Computed values

formula & case & functional & remark & result \\
\hline
clean (100) surface of silicon with buckled dimers in a p(2×2) arrangement & one impact of a neutral 25 eV Kr atom, normal incidence, aimed 0.1 Å from the topmost Si atom, impact parameters 0.10 Å to top-layer Si and 1.82 Å to Si lying 1.4 Å below the top, slab temperature 0 K, depth measured from the topmost host atom (negative above it) & r²SCAN molecular dynamics & one trajectory, not a mean & kinetic energy of the projectile (at 69.8 fs) 4.08 eV; kinetic energy of the projectile (at 121.3 fs) 1.51 eV; kinetic energy of the projectile (at 205.3 fs) 0.55 eV; kinetic energy of the projectile (at 304.3 fs) 2.35 eV; kinetic energy of the projectile (at 358.3 fs) 2.39 eV \\
clean W(100) & one impact of a neutral 8 eV He atom, projectile launched perpendicular to the surface, aimed to miss one top-layer tungsten atom by 1.29 Å and another by 1.64 Å, 0 K target, depths taken from the highest host atom, negative above it & r²SCAN molecular dynamics & one trajectory, not a mean & kinetic energy of the projectile (at 0.7 fs) 7.95 eV; kinetic energy of the projectile (at 4 fs) 7.81 eV; kinetic energy of the projectile (at 7.4 fs) 7.45 eV; kinetic energy of the projectile (at 10.9 fs) 6.51 eV; kinetic energy of the projectile (at 14.9 fs) 3.46 eV; kinetic energy of the projectile (at 20.6 fs) 2.19 eV \\
clean (-111) surface of monoclinic HfO$_2$ & one impact of a neutral 5 eV H atom, perpendicular impact on a slab at 0 K, lateral offsets of 0.80 Å from O lying 1.2 Å below the uppermost host atom and 1.59 Å from Hf lying 1.2 Å below it, depth negative above that atom & r²SCAN molecular dynamics & the total energy wasn't well conserved; one trajectory, not a mean & kinetic energy of the projectile (at 0.3 fs) 5.05 eV; kinetic energy of the projectile (at 2.3 fs) 5.10 eV; kinetic energy of the projectile (at 4.3 fs) 5.12 eV; kinetic energy of the projectile (at 6.3 fs) 4.92 eV; kinetic energy of the projectile (at 8.5 fs) 3.95 eV; kinetic energy of the projectile (at 11.7 fs) 1.78 eV \\
bare amorphous Al$_2$O$_3$ & one impact of a neutral 25 eV Ar atom, incident along the surface normal, impact point 0.1 Å from the centre of the widest gap among the topmost atoms, path 0.60 Å from O at 1.6 Å below the top and 1.78 Å from Al at 1.7 Å below the top, substrate at 0 K, snapshot at maximum force on the projectile & r²SCAN molecular dynamics & the total energy wasn't well conserved; one trajectory, not a mean; a learned potential made the glass & kinetic energy of the projectile 12.46 eV \\